V_O near the a-ZrO2/a-Al2O3 interface, 1.1 Å into the amorphous Al2O3 from interface 2, at a site bonded to 2 Al + 1 Zr
functional: r2SCAN meta-GGA
remark: one site in one model; a metastable level in HSE06; the same calculation in HSE06 missed its lab check
E(+1/0) − EV, with EV of amorphous ZrO2: 3.02 eV

near-interfacial H_i defect in an a-ZrO2/a-SiO2 stack, 0.8 Å into the amorphous SiO2 from interface 1, bonded to 1 O at charge +1, bonded to 1 Zr at charge -1
functional: HISS
remark: one site in one model; a metastable level in HSE06; the H stays a proton, with its electrons on the stack's own atoms; not converged with the cell's size; its depth differs with its charge; the same calculation in HSE06 missed its lab check
E(+1/0) − EV, with EV of amorphous ZrO2: 5.32 eV